Computed values

1. Cd1 Cl3 Rb1 (#194): ωB97X theoretical minimum direct band gap 9.695 eV
2. Ba1 La2 O6 Zr1 (#146): DFT (PBEsol) directionally averaged hole effective mass (harmonic mean) 1.578 m₀, isotropic shear modulus μ (Hill approximation) 38.01 GPa, aggregate Young's modulus Y (VRH) 101.8 GPa, elastic stiffness constant C11 206.7 GPa, elastic stiffness constant C12 122.1 GPa
3. Cr1 Ta5 (#12): r2SCAN meta-GGA (remark: without LO-TO splitting) highest Γ-point phonon frequency 238 cm⁻¹
4. Ir1 Ni3 Ta2 (#166), on the lattice of Ta2CoNi3: r²SCAN-L theoretical electronic band gap 0.00 eV
5. Ba2 Nb1 O6 Tl1 (#87): HSE06 hybrid DFT V/N 14.8 Å³/atom
6. Ba3 Se2 Te1 (#164): N12 elastic stiffness constant C13 24.81 GPa, elastic stiffness constant C33 53.59 GPa, elastic stiffness constant C44 26.36 GPa, VRH Poisson's ratio 0.257, polycrystalline longitudinal elastic wave velocity v_l 3.457 km/s, v_t (polycrystal) 1.977 km/s
7. half-Heusler LaPtBi (F-43m): PET-OMAD-S (machine-learned potential) isotropic shear modulus μ (Hill approximation) 30.10 GPa, aggregate Young's modulus Y (VRH) 79.77 GPa, elastic stiffness constant C11 130.8 GPa, elastic stiffness constant C12 48.50 GPa, elastic stiffness constant C44 24.37 GPa, VRH Poisson's ratio 0.325
8. Sc1 Ti5 W2 Zn4 (#139): r2SCAN meta-GGA ρ 7.804 g cm⁻³, nearest-neighbor distance averaged over all atoms 2.733 Å, a-axis lattice constant 4.539 Å, unit-cell edge length c 18.87 Å, average nearest-neighbor distance around Ti (CN = 8) 2.747 Å, average nearest-neighbor distance around Sc (CN = 8) 2.835 Å
9. wurtzite CdSe (#186), +0.5% biaxial strain in the (10-10) plane: DFT (PBEsol) theoretical minimum direct band gap 0.493 eV; vs expt.: unstrained CdSe (α, P63mc): band gap 1.74 eV (298 K)
10. Cs1 N1 O2 (#5): DD-r²SCANH theoretical minimum direct band gap 7.717 eV
11. Y2InSi (Amm2): r2SCAN meta-GGA (remark: doubtful) Fermi velocity averaged over the Fermi surface 3.669 10⁵ m/s
12. W3NbC4 (Cmm2): r2SCAN meta-GGA V/N 10.7 Å³/atom
13. As1 Ge1 Na1 (#156): DFT (PBEsol) isotropic shear modulus μ (Hill approximation) 22.47 GPa, aggregate Young's modulus Y (VRH) 55.97 GPa, elastic stiffness constant C11 92.81 GPa, elastic stiffness constant C12 22.16 GPa, elastic stiffness constant C13 16.09 GPa
14. Ag1 Ca1 Mg1 Y1 (#216): optB88-vdW (remark: without LO-TO splitting) highest Γ-point phonon frequency 233 cm⁻¹
15. Ag2 Sr1 Te2 (#139): PET-OMAD-S (machine-learned potential) elastic stiffness constant C44 14.06 GPa, VRH Poisson's ratio 0.329, polycrystalline longitudinal elastic wave velocity v_l 3.279 km/s, v_t (polycrystal) 1.655 km/s, Debye temperature from elastic constants 185.2 K
16. B4N3P (P3m1): HSE06 hybrid DFT (remark: doubtful: it includes the strain energy of another functional's geometry) formation energy from the elements -0.62 eV per atom